* initially bare monoclinic HfO2(-111), after replacing 5.3 O per nm² by 2 Br each, reaction O(surface) + 2 HBr(g) → 2 Br(surface) + H2O(g), 1.31 nm² cell: rev-vdW-DF2//r²SCAN+rVV10 (remark: not checked against measurements; a rebuilt layer, which a real surface needn't reach) mean reaction energy (from zero up to this coverage) -0.77 eV, mean reaction energy (from 3.1 per nm² up to this coverage) 0.23 eV
* initially bare AlN(10-10) surface at HF coverage of 3.2 nm⁻², reaction HF(g) → HF(surface, split or whole), 0.93 nm² cell: RPBE//r²SCAN+rVV10 (remark: not checked against measurements) mean reaction energy (from zero up to this coverage) -3.20 eV, mean reaction energy (from 2.2 per nm² up to this coverage) -2.90 eV
* O/Rh(100) with 20.9 O atoms nm⁻² adsorbed on the originally clean surface, reaction 1/2 O2(g) → O(surface), 1.15 nm² cell: RPBE//r²SCAN+rVV10 (remark: r2SCAN+rVV10 missed its lab check; a rebuilt layer, which a real surface needn't reach; its electronic state is in doubt; r2SCAN+rVV10's magnetism here may be an artefact; this coverage is unstable against its neighbours, or a lower structure was missed) mean reaction energy (from zero up to this coverage) -0.89 eV, mean reaction energy (from 13.9 per nm² up to this coverage) -0.33 eV
* O/Cu(100) with 11.8 O atoms nm⁻² adsorbed on the originally clean surface, reaction H2O(g) → O(surface) + H2(g), 1.01 nm² cell: rev-vdW-DF2//r²SCAN+rVV10 (remark: r2SCAN+rVV10 missed its lab check; a rebuilt layer, which a real surface needn't reach) mean reaction energy (from zero up to this coverage) 0.88 eV
* hydroxylated bixbyite In2O3(111) with a bridging OH coverage of 3.4 per nm², in which 1.1 OH per nm² have been replaced by F, reaction OH(surface) + HF(g) → F(surface) + H2O(g), 1.78 nm² cell: r²SCAN+rVV10 (remark: not checked against measurements) mean reaction energy (from zero up to this coverage) -0.41 eV, mean reaction energy (from 0.6 per nm² up to this coverage) -0.40 eV
* Si(111):H, one H on each top Si atom, after substituting Cl for 5.2 H per nm², reaction H(surface) + 1/2 Cl2(g) → Cl(surface) + 1/2 H2(g), 1.15 nm² cell: r²SCAN+rVV10 (remark: this method missed its lab check on metals) mean reaction energy (from zero up to this coverage) -1.80 eV
* initially clean Ge(100)-p(2×2) with buckled dimers after adsorption of 18.8 O atoms per nm², reaction O(g) → O(surface), 1.28 nm² cell: r²SCAN+rVV10 (remark: this method missed its lab check on metals; a rebuilt layer, which a real surface needn't reach) mean reaction energy (from zero up to this coverage) -5.57 eV
* N/Al(111) with 10.9 N atoms nm⁻² adsorbed on the originally clean surface, reaction N(g) → N(surface), 0.83 nm² cell: RPBE//r²SCAN+rVV10 (remark: r2SCAN+rVV10 missed its lab check; a rebuilt layer, which a real surface needn't reach) mean reaction energy (from zero up to this coverage) -6.36 eV
* rearranged form of amorphous SiO2 with OH, after replacing 0.7 OH per nm² by F, reaction OH(surface) + HF(g) → F(surface) + H2O(g), 1.45 nm² cell: r²SCAN+rVV10 (remark: not checked against measurements; one patch of a glass that a learned potential made) mean reaction energy (from zero up to this coverage) -0.38 eV
* O/Ru(10-10) with 1.1 O atoms nm⁻² adsorbed on the originally clean surface, reaction O(g) → O(surface), 0.92 nm² cell: r²SCAN+rVV10 (remark: this method missed its lab check; its electronic state is in doubt; r2SCAN+rVV10's magnetism here may be an artefact) mean reaction energy (from zero up to this coverage) -5.70 eV
* initially bare Ni(111), after adsorbing 9.6 Cl per nm², reaction HCl(g) → Cl(surface) + 1/2 H2(g), 0.62 nm² cell: rev-vdW-DF2//r²SCAN+rVV10 (remark: r2SCAN+rVV10 missed its lab check) mean reaction energy (from zero up to this coverage) -0.78 eV
* initially bare Si0.5Ge0.5(100), with buckled dimers (p(2×2)), after adsorbing 4.9 F per nm², reaction HF(g) → F(surface) + 1/2 H2(g), 1.23 nm² cell: RPBE//r²SCAN+rVV10 (remark: r2SCAN+rVV10 missed its lab check on metals; a rebuilt layer, which a real surface needn't reach; one random arrangement of the alloy) mean reaction energy (from zero up to this coverage) -1.36 eV
* anatase TiO2(101), initially without adsorbates, modified by swapping 2.6 O per square nanometre for 2 Cl apiece, reaction O(surface) + 2 HCl(g) → 2 Cl(surface) + H2O(g), 1.16 nm² cell: HSE06//r²SCAN+rVV10 (remark: not checked against measurements) mean reaction energy (from zero up to this coverage) -0.70 eV, mean reaction energy (from 1.7 per nm² up to this coverage) -0.68 eV
* initially bare wurtzite ZnO(10-10), after replacing 4.5 O per nm² by S, reaction O(surface) + 1/2 S2(g) → S(surface) + 1/2 O2(g), 1.34 nm² cell: RPBE//r²SCAN+rVV10 (remark: not checked against measurements) mean reaction energy (from zero up to this coverage) 0.66 eV
* fluorinated monoclinic ZrO2(001), with 7.5 bridging F per nm², after adsorbing 7.5 HF per nm², reaction HF(g) → HF(surface, split or whole), 1.07 nm² cell: rev-vdW-DF2//r²SCAN+rVV10 (remark: not checked against measurements; a rebuilt layer, which a real surface needn't reach) mean reaction energy (from zero up to this coverage) -1.25 eV, mean reaction energy (from 5.6 per nm² up to this coverage) -1.14 eV
* F-substituted α-Al2O3(0001) (initially bare, 7.3 O replaced per nm², 2 F per replaced O), reaction O(surface) + F2(g) → 2 F(surface) + 1/2 O2(g), 1.37 nm² cell: HSE06//r²SCAN+rVV10 (remark: not checked against measurements; a rebuilt layer, which a real surface needn't reach) mean reaction energy (from zero up to this coverage) -5.33 eV
* F-covered InP(110) at a coverage of 10.9 F atoms/nm², starting from the clean surface, reaction 1/2 F2(g) → F(surface), 1.47 nm² cell: rev-vdW-DF2//r²SCAN+rVV10 (remark: r2SCAN+rVV10 missed its lab check on metals; a rebuilt layer, which a real surface needn't reach) mean reaction energy (from zero up to this coverage) -3.29 eV, mean reaction energy (from 8.2 per nm² up to this coverage) -3.21 eV
* initially bare RuAl(110), after adsorbing 1.0 N per nm², reaction N(g) → N(surface), 1.00 nm² cell: r²SCAN+rVV10 (remark: this method missed its lab check; r2SCAN+rVV10's magnetism here may be an artefact) mean reaction energy (from zero up to this coverage) -5.78 eV
* F/Mo(110) with 1.2 F atoms nm⁻² adsorbed on the originally clean surface, reaction HF(g) → F(surface) + 1/2 H2(g), 0.84 nm² cell: rev-vdW-DF2//r²SCAN+rVV10 (remark: r2SCAN+rVV10 missed its lab check) mean reaction energy (from zero up to this coverage) -1.30 eV
* β-Si3N4(0001) with 6.0 OH and 6.0 NH per nm², after replacing 6.0 OH per nm² by Cl, reaction OH(surface) + 1/2 Cl2(g) → Cl(surface) + 1/2 O2(g) + 1/2 H2(g), 1.50 nm² cell: RPBE//r²SCAN+rVV10 (remark: not checked against measurements; the starting surface has a lower form) mean reaction energy (from zero up to this coverage) 1.70 eV